TiPt2Se4Te2 (P-3m1, #164)
functional: r²SCAN+rVV10
density of states within about 0.2 eV of the Fermi level: 0.294 states/eV per atom
spin polarisation near the Fermi level: 65.12 %
largest spin moment on one atom: 0.301 μB

PtSi2 (Fm-3m)
functional: vdW-DF-C09
density of states within about 0.2 eV of the Fermi level: 0.308 states/eV per atom
mean Fermi velocity: 6.783 10⁵ m/s

Sc3VRu4 (P4/mmm, #123)
functional: SOGGA
density of states within about 0.2 eV of the Fermi level: 0.523 states/eV per atom

Mg2YSnN (P4/mmm)
functional: DFT (LDA)
density of states within about 0.2 eV of the Fermi level: 0.104 states/eV per atom

YAuSi (P63mc)
functional: AM05
density of states within about 0.2 eV of the Fermi level: 0.431 states/eV per atom

ZrTaMoSi6 (P2, #3)
functional: SCAN+rVV10
density of states within about 0.2 eV of the Fermi level: 0.279 states/eV per atom

AlCu (P6/mmm)
functional: DFT (r2SCAN)
density of states within about 0.2 eV of the Fermi level: 0.287 states/eV per atom

Mg4Cu2In (R-3m)
functional: BEEF-vdW
density of states within about 0.2 eV of the Fermi level: 0.363 states/eV per atom